CaIr2GaSi (P4/nmm), (103) surface
functional: r²SCAN
E_surf: 1.6 J/m2

tetragonal CsTbTe4 (112) surface (P4/nbm)
functional: r²SCAN
E_surf: 0.3 J/m2

orthorhombic Mg2InPN4 (010) surface (Pmn21)
functional: r²SCAN
E_surf: 1.5 J/m2

In4As3Se (I-42m), (102) surface
functional: r2SCAN+rVV10
E_surf: 0.5 J/m2

hexagonal DyMgPd (11-21) surface (P-62m)
functional: r²SCAN
E_surf: 1.1 J/m2

ZrRhCu (P4/nmm), (112) surface
functional: r²SCAN
E_surf: 1.8 J/m2

NaIn5S8 (F-43m), (100) surface
functional: r2SCAN+rVV10
E_surf: 0.5 J/m2

tetragonal Sr2MnSbO6 (110) surface (I4/m)
functional: r²SCAN
E_surf: 1.3 J/m2

hexagonal Zr2Fe3Al (10-11) surface (P63/mmc)
functional: r²SCAN
E_surf: 2.3 J/m2

trigonal LiGeSbTe3 (10-13) surface (P3m1)
functional: r2SCAN+rVV10
E_surf: 0.4 J/m2

orthorhombic Zn3Ti2O7 (100) surface (Cmc21)
functional: r²SCAN
E_surf: 1.1 J/m2

tetragonal PtAlO4 (100) surface (I41md)
functional: r²SCAN
E_surf: 1.4 J/m2

CoNi7 (Fm-3m), (331) surface
functional: r²SCAN
E_surf: 2.5 J/m2

tetragonal Mg2WPt9 (112) surface (P4/mmm)
functional: r²SCAN
E_surf: 1.9 J/m2

monoclinic Sr3AgZn (10-1) surface (P21/m)
functional: r²SCAN
E_surf: 0.5 J/m2

cubic Pu3Al (111) surface (Pm-3m)
functional: r²SCAN
E_surf: 1.1 J/m2